First-principles data

Formula & Symmetry & Case & Theory & Remark & Result \\
\hline
molybdenum monophosphide (MoP) & P$\bar{6}$m2, No. 187 & freestanding 1.75 nm thick membrane with (0001) surface orientation, made, 11 atomic layers, Mo-terminated on both sides, T = 300 K, transport along [1$\bar{1}$00] & PBEsol + non-self-consistent spin-orbit coupling on rescaled r²SCAN geometries & not checked against measurements & Sharvin conductance per unit width 13.9 G₀/nm; ballistic conductance per unit area 0.621 ×10¹⁵ S/m²; ballistic conductance per unit area normalised by its bulk value 1.00; σ/σ$_{bulk}$ (same constant τ) 0.618 \\
clean Si(100)-p(2×2) with asymmetric dimers & - & etch step PF3(g) → F (on 1 Si) + PF2 (on 1 Si) (PF3 breaking its P-F bond), in-plane cell area of 1.18 nm² & r²SCAN+rVV10 & not checked against measurements; a higher saddle may lie on the way & reaction barrier measured from the adsorbed initial state 0.66 eV; saddle-point energy relative to the separated-reactant asymptote -0.32 eV; reverse activation barrier 1.47 eV \\
Sn-doped, O-deficient polar orthorhombic Pca2_1 Hf$_{0.5}$Zr$_{0.5}$O$_2$ with Sn on 6.25% of cation sites and uncompensated vacancies on 3.12% of O sites & - & fully relaxed, single Hf$_{15}$Zr$_{15}$Sn$_2$O$_{62}$ SQS & r²SCAN+rVV10 & - & crystallographic density 8.139 g/cm³; effective polar vibrational mode frequency 301 cm-1 \\
the aqueous cleavage of the Si-H bond of Si(GeH3)F2-H (a cluster model of SiGe) by HF & - & 3 further explicit waters, etchant at 1 mol/L, associative path & ωB97M-V/C-PCM//B3LYP-D4 & this method missed its lab check & maximum Gibbs energy rise from the reactants or any minimum to a later transition state at 25 °C 60.6 kJ/mol; common logarithm of the transition-state theory (TST) rate per bond per second in 1 molar etchant at 25 °C 2.2 \\
Ga vacancy near the interface of Al2O3 on GaN(0001) & - & 6.1 Å into the GaN from interface 1, the Ga face, (0001), of GaN against Al2O3, at a site bonded to 4 N, Fermi level at the VBM of GaN, against α-Ga & hybrid DFT (HSE06) & one site in one model; not converged with the cell's size; a hybrid's energy for a metal is a doubtful reference; not checked against measurements & formation energy (q = -3) 13.16 eV \\
Si–Si bond breaking by H$_3$PO$_4$ attack on SiH(SiH$_3$)(OH)-SiH$_3$ in water (cluster model for Si) & - & extra explicit H2O: 3, etchant: 1 mol/L, pathway: direct, no adduct & r²SCAN-D4/SMD//B3LYP-D4 & this method missed its lab check & Gibbs free energy of the reactant complex relative to the separated reactants at 25 °C 22.4 kJ/mol; Gibbs energy of activation Δ‡G at 25 °C referenced to the separated reactants (Si–O bond making, Si–Si bond breaking, 2 hydrogen transfers) 106.4 kJ/mol; ΔG(separated reactants → product complex) at 25 °C -66.0 kJ/mol \\
a-In–Ga–Zn–O with cation ratio In:Ga:Zn = 4:2:3 & - & Zn atom (bonded to 4 O; to 5 O without the defect; 2.40 Å from the defect) at an O vacancy (charge 0; the missing O was bonded to 3 In and 1 Zn; nearest metals In at 1.7 Å, In at 2.1 Å, Zn at 2.4 Å, In at 2.7 Å and Zn at 3.1 Å) & LAK on r²SCAN geometries & such values missed their lab check; a learned potential made the glass; it may ionize in a larger cell & QCC C_Q for Zn-67 38.2 MHz \\
clean (0001) facet of Co & - & reaction CoCp2 → C10H9Co* + H* (by C-H scission; CoCp2 = bis(cyclopentadienyl)cobalt), supercell area of 0.84 nm² & rev-vdW-DF2//r²SCAN+rVV10 & r2SCAN+rVV10 missed its lab check on barriers; crowded by its periodic images; the adsorbed molecule has a nearly broken bond & energy barrier with respect to the adsorbed state 0.37 eV \\
gas-phase dissociative ionization e⁻ + GeMe2I2 → GeMeI2 + CH3⁺ + 2 e⁻ & - & - & r²SCAN-D4//ωB97X-D3(BJ) & not checked against measurements & thermochemical onset at 0 K 13.03 eV \\
bare Mo(110) versus amorphous Si3N4 with 4.3 NH2 and 4.3 NH per nm² & - & initial uptake of Mo(CO)6 after the inhibitor hexafluoroacetylacetone (enol) (100 Pa; a layer with a one-molecule gap in each cell wherever it stays), precursor at 10 Pa & transition-state theory on r²SCAN+rVV10 (no better than guessing on published processes) & this method missed its lab check on sticking probabilities; first steps on ideal surfaces, not a film's selectivity; one patch of a glass that a learned potential made; the slab has a lower form; this approach missed its lab check on selectivity; uptake on Mo(110) is rough & base-10 logarithm of the uptake rate on Mo(110) relative to Si$_3$N$_4$ at 150 °C 13.8; base-10 logarithm of the uptake rate on Mo(110) relative to Si$_3$N$_4$ at 250 °C 11.8; base-10 logarithm of the uptake rate on Mo(110) relative to Si$_3$N$_4$ at 350 °C 10.1 \\
the reaction CNH2* → CNH* + H* on Al-terminated RuAl(100) & - & - & rev-vdW-DF2 & not checked against measurements & reaction energy for separately adsorbed reactants and products -0.40 eV \\
amorphous Ga-Zn oxide (Ga:Zn = 1:2) & - & Ga atom (bonded to 4 O; 3.58 Å from the defect) at interstitial H (charge -1; as H on metal; nearest metals Zn at 1.6 Å, Zn at 1.6 Å, Zn at 2.6 Å, Zn at 2.8 Å and Zn at 3.5 Å) & LAK on r²SCAN geometries & such values missed their lab check; a learned potential made the glass; usually not the lowest form at this charge; includes a lasting rearrangement of the glass & C_Q(⁷¹Ga) 16.0 MHz \\
the reaction SiN(CH3)2* + H* → HN(CH3)2* + Si* on Si-terminated C54-TiSi2(111) & - & - & harmonic transition-state theory on r²SCAN+rVV10//rev-vdW-DF2 & the same calculation in rev-vdW-DF2 missed its lab check on barriers; the surface itself rearranges; the saddle is only one stage's, and another may be higher; DFT didn't follow the whole path & base-10 logarithm of the per-site reverse rate constant in s⁻¹ at 300 °C and unit coverages 4.5 \\
Ru(0001) surface with a 1/4 ML p(2×2) oxygen adlayer in hcp hollow sites & - & surface Ru atom (bonded to O and 9 Ru, and to Cl of the adsorbate; 1.1 Å below the adsorbate-free surface's top heavy atom; one of 4 alike) beside reacted Si(nPr)Cl3 (split into C3H7ClSi (on O and Ru) and 2 × Cl (on Ru)), coverage 0.99 × 10¹⁴ cm⁻² & r²SCAN on r²SCAN+rVV10 geometries & other products may be lower & Q$_{Bader}$ of Ru (ground state) 0.33 e; final-state Bader charge of Ru, including the core-hole charge 0.01 e; difference between the highest and lowest initial-state Ru 3d5/2 shifts of like atoms 0.11 eV \\
zinc-blende carborundum & - & cobalt atom occupying a carbon lattice site (CoC), q = +1, Co displaced from the lattice site on relaxation, similar to a vacancy–interstitial complex & DFT (r2SCAN) & - & on-site force constant of Co along the softest direction 10.9 eV/Å²; middle eigenvalue of the on-site force-constant matrix of Co 23.0 eV/Å²; maximum principal value of the onsite force-constant tensor Φ$_{ii}$ of the cobalt atom 23.0 eV/Å² \\
unsupported (11$\bar{2}$0) nanosheet of 10 cation layers taken from the wurtzite polymorph of AlN (P6_3mc) & - & uncapped, lattice free to relax in plane, pre-relaxation areas & r²SCAN+rVV10 & not checked against measurements; the k-mesh can miss a band edge & two-surface average ionization energy (IE) 6.09 eV; average electron affinity (EA) of the top and bottom surfaces 2.39 eV; calculated bandgap (counting any surface states) 3.70 eV \\